SnMoTi2 [P4/mmm] | DFT (PBEsol) (remark: without LO-TO splitting) | highest Γ-point phonon frequency: 285 cm-1
LiYTe2 [P3m1] | TM | ΔH_f: -1.3 eV/atom
M-yttrium tantalate, uniaxially strained by +2% along [100] | HSE06 hybrid DFT | longest O–neighbour distance in the first coordination sphere: 1.928 Å | mean strain normal to the load axis: -0.630 %
Zn2AuYGe [I4mm] | DFT (PBEsol) | basal-plane ρλ: 14.86 10⁻¹⁶ Ω m² | (ρλ)_c: 25.61 10⁻¹⁶ Ω m² | Poisson's ratio (Voigt–Reuss–Hill average): 0.305 | longitudinal sound velocity v_l (polycrystalline): 4.256 km s⁻¹ | polycrystalline shear wave velocity: 2.254 km s⁻¹ | θ_D from the mean sound velocity: 284.8 K
La5YAu4Zn2 [I4mm] | r2SCAN meta-GGA | ΔH_f: -0.7 eV/atom
Zn3Cd2S3Se2 [R3m] | PET-MAD-S 1.6 (machine-learned potential) | K_0: 61 GPa
GaHg2CuSe4 [I-4] | ωB97X | calculated energy gap: 4.5 eV
HgLi2GeTe4 [I-42m] | r2SCAN meta-GGA | V/N: 31 Å³/atom
Ti4AuGaC2 [P-6m2] | DFT (PBEsol) | elastic modulus C44: 78.70 GPa | Poisson's ratio (Voigt–Reuss–Hill average): 0.269 | longitudinal sound velocity v_l (polycrystalline): 6.135 km s⁻¹ | polycrystalline shear wave velocity: 3.447 km s⁻¹ | θ_D from the mean sound velocity: 480.6 K
Al2CuNiCo [P3m1], +4.5% shear deformation between [0001] and [1-100] | HISS | DOS within ~0.2 eV of E_F: 0.341 states/eV per atom | energy difference ΔE with respect to the unstrained lattice: 4.080 meV atom⁻¹ | shear stress σ_s: 2.264 GPa
Fe2CoGa [F-43m] | HSE06 hybrid DFT (remark: doubtful: the run may have ended in a false, metastable or unconverged electronic or spin state; without LO-TO splitting) | highest Γ-point phonon frequency: 444 cm-1
CuTaTiC [R3m] | HSE06 hybrid DFT | DOS within ~0.2 eV of E_F: 0.291 states/eV per atom | mean carrier speed at the Fermi energy: 3.633 10⁵ m/s